First-principles data

copper indium oxide (CuInO2) (R3m, rhombohedral), at p = 1.5 GPa | PBE (remark: doubtful) | cell length c 16.07 Å
FePtNi3 (I4mm, tetragonal), (001)-plane biaxial strain: +2%, cell clamped out of plane | PBE | mean nearest-neighbour (NN) spacing 2.561 Å | minimum first-shell distance around Fe 2.536 Å | longest Fe–X distance (X = first-shell neighbor) 2.671 Å
ordered MgHf0.5Zr0.5O3 (P4/mmm, tetragonal) | HSE06@PBE | theoretical energy gap 2.1 eV
MnTe (R-3m) | PET-OMat-S (machine-learned potential) | highest phonon frequency at q = 0 for the cell used in the calculation 184.6 cm⁻¹
zinc-blende CdTe (F-43m), -1.2% biaxial strain in the (001) plane | B3LYP | theoretical energy gap 1.5 eV; vs experimental value: unstrained CdTe (β, F-43m): band gap 1.44 eV (300 K)
Ge5Si3 (R3m), +3% biaxial strain in the (0001) plane, other dimensions held | vdW-DF-cx | theoretical minimum vertical band gap 0.208 eV
Ga5Sb4Bi (I-4m2, tetragonal) | PET-OMAD-S (machine-learned potential) | formation energy -0.1 eV per atom
HfGe3O8 (P-42m, tetragonal) | PBEsol | mean atomic volume 10 Å³/atom
ordered MoS1.25Se0.75 (Pm, monoclinic), ordered Pm structure with 55% unlike-atom pairs | PBE+D3(BJ) | formation energy -0.9 eV per atom
ordered MoS1.5Se0.5 (P3m1, trigonal) | PBE+D3(BJ) | electron effective mass 0.57 m₀
reidite (zirconium orthosilicate), (001) biaxial strain, ε = -0.5% | rigid-ion Morse (force field) | strain energy per atom 0.964 meV atom⁻¹ | average in-plane stress (σxx + σyy)/2 (tensile > 0) -3.145 GPa
cubic palladium disulfide | r²SCAN+rVV10 (remark: doubtful: it includes the strain energy of another functional's geometry) | ΔE (vs. Pbca phase) 47.38 meV atom⁻¹
4H-carborundum, (0001) biaxial strain, ε = +1.5% | PBEsol | strain energy per atom 8.333 meV atom⁻¹ | average in-plane stress (σxx + σyy)/2 (tensile > 0) 8.426 GPa
Fe3NiN (Pm-3m, cubic), at p = 6 GPa | PBE | spin polarisation near the Fermi level -41.10 % | max. atomic spin moment ms 1.863 μB
VO2 (I4/m), spins alternating (001) planes | PBE | theoretical density 3.735 g/cc | mean nearest-neighbour (NN) spacing 1.828 Å; vs experimental value: VO2 (monoclinic, P21/c): density 4.65 g/cm³ (X-ray density)
wurtzite Si0.5Ge0.5 (P63mc, hexagonal), -1% uniaxial deformation along [1-100] | PW91 | mean atomic volume 22 Å³/atom
Pt3Ga7 (Im-3m, cubic) | r2SCAN | formation energy -0.6 eV per atom
CuSbOSe (R3m, rhombohedral), at p = 8 GPa | WC+SOC (remark: doubtful: the gap is so narrow that the bands may be crossed or inverted) | theoretical energy gap 0.0 eV
nickelskutterudite (NiAs3) (Im-3) | SevenNet-l3i5 (machine-learned potential) (remark: without LO-TO splitting) | top zone-centre optical mode 246 cm⁻¹
ZrWMo2N4 (P-3m1, trigonal), (0001) biaxial strain, ε = +2.4% | PW91 | DOS near EF (about ±0.2 eV) 0.424 states/eV per atom
GaAlB3N5 (R3m), +0.75% biaxial strain in the (11-20) plane | PBEsol (remark: doubtful) | electron effective mass 0.45 m₀
Ge2Sb2Se5 (Cm) | HSE06 | theoretical energy gap 0.2 eV
KMnI3 (P63/mmc, hexagonal) | PBE | electron effective mass 1.37 m₀
Ag (Fm-3m) | GFN1-xTB (tight binding) | isotropic shear modulus μ (Hill approximation) 23.73 GPa | E_VRH 66.55 GPa | C11 133.2 GPa | C12 103.6 GPa | C44 32.61 GPa; vs experimental value: shear modulus 30.3 GPa (fcc), Young's modulus 83 GPa (polycrystal, annealed, commercial purity), C11 122 GPa (fcc), C12 89.7 GPa (fcc, single crystal, 298 K), C44 45.5 GPa (cubic, single crystal, 298 K, adiabatic)
Sr3InNbO7 (I4mm, tetragonal) | PBE (remark: doubtful: it includes the strain energy of another functional's geometry) | formation energy -2.6 eV per atom
LiNbO3-type magnesium metasilicate, -1.6% uniaxial deformation along [1-100] | rigid-ion Morse (force field) | strain energy per atom 2.081 meV atom⁻¹ | stress along the uniaxial loading direction (positive for tension) -4.772 GPa
VNbC (P3m1, trigonal) | r2SCAN | theoretical energy gap 0.0 eV
NaMoO3 (R-3c, rhombohedral), (0001) biaxial strain, ε = +0.5% | LDA | mean atomic volume 11 Å³/atom
GeSi7C8 (P3m1) | PBE | mean atomic volume 11 Å³/atom
ordered InSe0.5S0.5 (P-6m2, hexagonal) | GW (G₀W₀@PBE) | theoretical energy gap 1.2 eV
C3Si (P-4m2, tetragonal) | PBEsol | theoretical density 3.349 g/cc | mean nearest-neighbour (NN) spacing 1.686 Å | unit cell dimension a 2.785 Å | cell length c 4.099 Å | average of the 4 shortest interatomic distances from the C site 1.702 Å
CuPt-ordered Ga0.5Al0.5As (R3m, rhombohedral) | GFN1-xTB (tight binding) (remark: without LO-TO splitting) | top zone-centre optical mode 322 cm⁻¹